DFT results

formula & case & method & remark & result \\
\hline
outward diffusion of F at the Cu(100) surface & the most weakly bound atom of an adsorbed layer of 5.1 F atoms/nm² (3 per cell), with the others left on the surface, from its most stable site 2.15 to 4.3 Å deep to that on the surface & BEEF-vdW + harmonic transition-state theory on rescaled rev-vdW-DF2 geometries and vibrations & not checked against measurements; metastable, as a structure with another adatom moved lies lower; a lower route may have been missed; a lower minimum on the inner side makes the barrier from there higher; the saddle leads to a state with another adatom moved & base-10 logarithm of the rate constant in s⁻¹ at 200 °C 10.6; base-10 logarithm of the rate constant in s⁻¹ at 300 °C 11.0; base-10 logarithm of the rate constant in s⁻¹ at 400 °C 11.2 \\
amorphous SiO2 with one OH group to six Si (modelled as Si36O75H6) & reaction Si-O + CH3OH → Si-OCH3 + H-O of one molecule with one Si-O bond, at one 1.63 Å bond picked for a low transition state, with the attacked Si bonded to 4 O, and the leaving O to 2 Si at an angle of 138° to the bond & transition-state theory on r2SCAN+rVV10 & not checked against measurements; the glass is a bond-switching model; may be several orders of magnitude too high; no tunnelling or back reaction & log₁₀ k (k in s⁻¹, from the reactant complex, 25 °C) 2.0; common logarithm of the rate per bond in s⁻¹ at sorption equilibrium with 1 bar of gas at 25 °C 2.0 \\
O diffusion into the Pt(111) surface & weakest-bound of 5 O adatoms per supercell (10.6 atoms/nm²), from its preferred subsurface site in the top 2.15 Å to its preferred site 2.15 to 4.3 Å below the surface, others still adsorbed & rev-vdW-DF2 + harmonic transition-state theory & not checked against measurements; the layer reconstructs the surface, and other reconstructions may be lower; the saddle leads to a state with a displaced host atom & base-10 logarithm of the rate constant in s⁻¹ at 200 °C 4.0; base-10 logarithm of the rate constant in s⁻¹ at 300 °C 5.6; base-10 logarithm of the rate constant in s⁻¹ at 400 °C 6.7 \\
fluorosilicate glass (SiOF) with 7 atomic percent fluorine (model composition Si$_{36}$F$_{8}$O$_{68}$) & reaction Si-F + H2S → Si-SH + HF of one molecule with one Si-F bond, attack at Si bearing 1 F and 3 O, leaving F attached to 1 Si, at one 1.58 Å bond selected for a low-energy TS & transition-state theory on r2SCAN+rVV10 & not checked against measurements; the glass is a bond-switching model; may be several orders of magnitude too high; no tunnelling or back reaction & log₁₀ k (k in s⁻¹, from the reactant complex, 25 °C) -21.9; common logarithm of the rate per bond in s⁻¹ at sorption equilibrium with 1 bar of gas at 25 °C -21.9 \\
inward diffusion of H at the Mo(100) surface & the most weakly bound atom of an adsorbed layer of 15.1 H atoms/nm² (12 per cell), with the others left on the surface, from its most stable site on the surface to that up to 2.15 Å deep, no tunneling & RPBE + harmonic transition-state theory on rescaled rev-vdW-DF2 geometries and vibrations & not checked against measurements & base-10 logarithm of the rate constant in s⁻¹ at 200 °C 1.0; base-10 logarithm of the rate constant in s⁻¹ at 300 °C 3.1; base-10 logarithm of the rate constant in s⁻¹ at 400 °C 4.6 \\
inward diffusion of C at the ferromagnetic Co(0001) surface & 2.1 × 10¹⁴ C atoms/cm², migration from the most favorable site no deeper than 2.15 Å to the most favorable one 2.15–4.3 Å deep & rev-vdW-DF2 + harmonic transition-state theory & this method missed its lab check; a lower route may have been missed & base-10 logarithm of the rate constant in s⁻¹ at 200 °C -6.2; base-10 logarithm of the rate constant in s⁻¹ at 300 °C -2.8; base-10 logarithm of the rate constant in s⁻¹ at 400 °C -0.5 \\
H diffusion into the Al/Ru-terminated RuAl(110) surface & 1.3 × 10¹⁴ H atoms/cm², from the preferred adsorption site to the preferred site up to 2.15 Å below the surface, tunneling not included & rev-vdW-DF2 + harmonic transition-state theory & not checked against measurements & base-10 logarithm of the rate constant in s⁻¹ at 200 °C 1.7; base-10 logarithm of the rate constant in s⁻¹ at 300 °C 3.7; base-10 logarithm of the rate constant in s⁻¹ at 400 °C 5.2 \\
O diffusion from a deeper to a shallower site at Co/Si-terminated CoSi(100) & 4 O* per cell, areal density 5.1 nm⁻², weakest-binding O emerging from its minimum-energy site ≤ 2.15 Å deep to its minimum-energy surface site, other O* staying adsorbed & r2SCAN+rVV10 + harmonic transition-state theory on rescaled rev-vdW-DF2 geometries and vibrations & not checked against measurements; the slab may have a lower magnetic state; rough, as the saddle is mainly a motion of other atoms; the saddle leads to a state with another adatom moved & base-10 logarithm of the rate constant in s⁻¹ at 200 °C 10.8; base-10 logarithm of the rate constant in s⁻¹ at 300 °C 11.2; base-10 logarithm of the rate constant in s⁻¹ at 400 °C 11.5 \\